Calculated properties

Crystal & Case & Method & Remark & Oxygen-17 quadrupolar coupling C_Q [MHz] & Quadrupolar asymmetry \\
\hline
amorphous InGaZnO$_4$ with a low mass density of 5.53 g cm⁻³ & O atom (bonded to 1 In and 2 Ga; 2.55 Å from the defect) at an O vacancy (charge +2; the missing O was bonded to 2 Ga and 3 Zn; nearest metals Zn at 2.1 Å, Ga at 2.2 Å, Zn at 2.4 Å, Zn at 2.4 Å and Ga at 2.8 Å) & DFT-r2SCAN & such values missed their lab check; a learned potential made the glass; includes a lasting rearrangement of the glass & 4.98 & 0.84 \\